## RhSn2 (space group I4/mcm)
GGA-PBEsol results
cell length a: 6.402 Å
c: 5.673 Å
ρ: 9.723 g/cc
average nearest-neighbour interatomic distance: 2.786 Å
measured: a = 6.41, c = 5.656 Å (C16, phase stable above 500 C); RhSn2 (CoGe2 type): density 9.39 g/cm³ (low-temperature form)